CrMg₃ (space group I4/mmm, tetragonal) was studied in hybrid DFT (HSE06), where its formation enthalpy equals 0.1 eV atom⁻¹.

WO₃ (space group P6/mmm, hexagonal) was studied in DFT (r2SCAN), where its reflectance at 589 nm equals 31.11 %, its refractive index at 589 nm equals 3.377, its optical constant k at λ = 589 nm equals 0.671, its refractive index at 193 nm equals 1.472 and its optical constant k at λ = 193 nm equals 1.028. In experiments on WO3 (P21/c), the refractive index is 2.3.

Within DFT-PBEsol, CuAlSiO₄ (space group I4̄, tetragonal) (remark: doubtful) is found to have a static ε_r of 7.

Within DFT-PBEsol, Nb₃Au₂ (space group I4/mmm, tetragonal) is found to have a density of states within about 0.2 eV of the Fermi energy of 0.677 states/eV per atom.

Nb₃Ru (space group P4/mmm, tetragonal) was studied in MACE-MPA-0 (machine-learned potential), where its volume per atom equals 17 Å³/atom.

ScMn₂ (space group Fd3̄m, cubic) was studied in hybrid DFT (HSE06) (remark: doubtful: the cell isn't fully relaxed), where its volume per atom equals 15 Å³/atom.

Within r²SCAN+D3(BJ), AgTlBr₂Cl₂ (space group Cm, monoclinic) is found to have a formation enthalpy of -0.8 eV atom⁻¹.

Hf₄PtPd (space group P4/mmm, tetragonal) (-1.5% (001) biaxial strain) was studied in DFT (r2SCAN), where its density of states within about 0.2 eV of the Fermi energy equals 0.554 states/eV per atom, its energy relative to the unstrained structure equals 4.807 meV per atom and its average in-plane stress (tensile positive) equals -2.385 GPa.

Within hybrid DFT (HSE06), BaIrSiO₆ (space group P312, trigonal) (under +4.5% shear between [0001] and [112̄0]) is found to have a highest spin moment of any atom of 1.582 μ_B.

Within SevenNet-l3i5 (machine-learned potential), Zr₃CrSi₄C₈ (space group P1, triclinic) is found to have an isotropic shear modulus μ (Hill approximation) of 59.85 GPa, an aggregate Young's modulus Y (VRH) of 161.7 GPa, a VRH Poisson's ratio of 0.351, a longitudinal sound speed in the polycrystalline material of 7.662 km/s, a polycrystalline transverse sound velocity of 3.670 km/s and a Debye temperature derived from elastic moduli of 529.8 K.

W3MoCu2Co10 (space group P4/mmm) was studied in v2-sregTM, where its density of states within about 0.4 eV of the Fermi energy equals 0.792 states/eV per atom, its near-E_F spin polarization equals -12.95 % and its highest spin moment of any atom equals 1.378 μ_B.

Y₃MnAl₃Ga₂ (space group P6̄2m, hexagonal) (constrained to the Y₃MnAl₃Si₂ lattice) was studied in MS2, where its magnetization M equals 0.3 μ_B/atom.

Li5AgO4 (space group C2/m) was studied in PBEsol+D3, where its calculated minimum vertical band gap equals 1.499 eV.

Within DFT (r2SCAN), Zr₂W₃TiC₆ (space group P4mm, tetragonal) is found to have a calculated bandgap energy of 0.0 eV.

Within GW (G0W0@r²SCAN), Rb₄HfSe₄ (space group I4̄2m, tetragonal) is found to have a calculated bandgap energy of 4.0 eV.

Within MACE-MPA-0 (machine-learned potential), Rb₂RuI₆ (space group Fm3̄m, cubic) is found to have a formation enthalpy of -0.9 eV atom⁻¹.